Simulation summary

1. CrKO₈S₂ in P3̄, absolute temperature 300 K: r2SCAN+U lattice thermal conductivity 2.5 W/(m K), isotopically pure lattice thermal conductivity 2.5 W/(m K), heat capacity weighted anharmonic linewidth percent of frequency 2.8
2. interface of CdSe with In₀.₇₅Ga₀.₂₅P₀.₃₇₅Sb₀.₆₂₅, strained to GaSb (110): HSE06 with spin–orbit coupling calculated second layer's gap 0.434 eV
3. Cr₂S₂Sb in P2₁/m: r²SCAN Neel temperature 209 K
4. Pt₂S₃ in R3̄m: r2SCAN with spin–orbit coupling (remark: The undoped crystal's own electrons and holes change the coefficient by 10 μV/K or more up to 10²¹ per cm³ at 300 K, up to 10²¹ at 600 K and up to 10²¹ at 900 K, and the second set's often at heavier doping and lower temperature too. Those values hang on the overlap, and on giving electrons and holes the same relaxation time. r2SCAN can close a real gap. HSE06 gives these bands no gap) undoped Seebeck coefficient with scattering by density of states (300 K) 7 μV/K, undoped Seebeck coefficient with scattering by density of states (900 K) 19 μV/K
5. NiPd9Cu2 in P4/mmm: r²SCAN net moment 0.0 μB per atom
6. LaNb7O19 in P321, holes: HSE06 with spin–orbit coupling Seebeck coefficient at 600 K (doping 1e+18 per cm³) 656 μV/K, Seebeck coefficient at 600 K (doping 1e+19 per cm³) 458 μV/K, Seebeck coefficient at 600 K (doping 1e+20 per cm³) 262 μV/K, Seebeck coefficient at 600 K (doping 1e+21 per cm³) 82 μV/K
7. B₁₅Gd₂K₇O₃₀Sr in R32: r2SCAN with spin–orbit coupling orbital moments (spins along c, Gd) 0.015 μB, orbital moments (spins along a, Gd) 0.016 μB
8. MgBeSn2As4 in I-4, Li on Mg's site: HSE06 (remark: further charges may be stable) transition level above valence band (0/-1) 0.04 eV, transition level below conduction band (0/-1) 1.23 eV
9. Al₄CrFe₇ in P3̄m1: r2SCAN with spin–orbit coupling orbital moments (spins along a, Cr) -0.013 μB
10. Ag2HgSnSeS3 in Cm: r2SCAN+rVV10 field gradient Vzz (Hg) 11.7 ×10²¹ V/m², field gradient's asymmetry (Hg) 0.36, quadrupole coupling size (Hg) 109 MHz, highest NQR line (Hg) 55.8 MHz
11. Ba4AuGa in C2/c: r²SCAN field gradient Vzz (Au) 19.3 ×10²¹ V/m², field gradient's asymmetry (Au) 0.93, quadrupole coupling size (Au) 255 MHz, highest NQR line (Au) 145 MHz
12. film of tetragonal NbAs (001) on cubic Cu₃VS₄ (100): r2SCAN+rVV10 with HSE06 band edges (remark: this method failed a lab check: a barrier's change between two metals on one substrate) electron barrier 0.51 eV, hole barrier 1.49 eV